AgMnSnS4 (space group Imma) (at 300 K) was studied in DFT (r2SCAN), where its median phonon MFP for thermal transport equals 42 nm, its median phonon group velocity (heat-carrying modes) equals 2.1 km/s and its median phonon lifetime (heat-carrying modes) equals 15 ps.